DFT results

BaYZn2Ge2 (P-3m1) by HSE06 (remark: doubtful: it includes the strain energy of another functional's geometry) → E_f -0.62 eV atom⁻¹
Hf3Pt2PdZnIn2 (010) (No. 38), 19.3 Å film by vdW-DF-cx → workfunction 4.06 eV
MgTiO3 (P-1), (001) surface, 10.1 Å film by GGA-PBEsol → IP 7.00 eV
Pd2Ni, (001) film, about 12 Å thick ({110} on the underlying cubic axes), with Rh for the outermost Pd by LDA → net magnetization 0.64 Bohr magnetons per atom
VCoAs (001) (No. 62), 10.3 Å film by PBEsol+SOC → surface formation energy 2.27 J/m²
chalcopyrite copper aluminum sulfide, Pt at the Cu position, 1 in 8 by rVV10 → net magnetic moment of the simulation cell (spin only) 0.997 Bohr magnetons, maximum local spin moment 0.432 Bohr magnetons
Ti4C2O (001) (No. 12), 4.6 Å film by r2SCAN+D3(BJ) → density of states within about 0.2 eV of the Fermi energy 0.549 states/eV per atom
In2Al5GaP6Sb2 (No. 6) by PET-OMAD-S (machine-learned potential) → polycrystalline longitudinal sound velocity 5.399 km s⁻¹, aggregate shear-wave velocity VS 2.908 km s⁻¹, Debye temperature from elastic constants 337.2 K
HfZn3Ga3 (No. 166) by HSE06 → density of states within about 0.4 eV of the Fermi energy 0.232 states/eV per atom, GH 49.94 GPa, polycrystalline Young's modulus (Hill) 124.4 GPa, C11 183.1 GPa, C12 52.88 GPa, C13 30.27 GPa
NbMoS2Se2 (No. 6), neutral missing S atom (site 3 of 4), 24-atom cell by HSE06 → density of states within about 0.4 eV of the Fermi energy 0.320 states/eV per atom
Hf2ZrC3 (No. 12) by GGA-PBEsol → density of states within about 0.4 eV of the Fermi energy 0.153 states/eV per atom
YLuTa2O8 (No. 5), Mo at the Ta position (site 1 of 2), 1 in 4 by vdW-DF-C09 → net magnetic moment of the simulation cell (spin only) 1 Bohr magnetons, maximum local spin moment 0.720 Bohr magnetons
Ba2SrCa (No. 123), La at the Sr position, 1 in 8 by GGA-PBEsol → density of states within about 0.4 eV of the Fermi energy 1.492 states/eV per atom
Ag2PdCd (No. 123) by SevenNet-l3i5 (machine-learned potential) (remark: doubtful: the cell and its end members may not have kept one structure) → mixing energy relative to Ag3Cd and Pd3Cd in the Pm-3m structure -61.16 meV/atom
Sr2Ca3Bi2O2 (P-4m2) by GGA-PBEsol (remark: doubtful) → mean electronic dielectric constant ε∞ 11.63, long-wavelength refractive index n∞ averaged over polarisation directions 3.411
SrMg2CrN4 (110) (No. 31), 8.8 Å film by HSE06 → surface formation energy 1.02 J/m²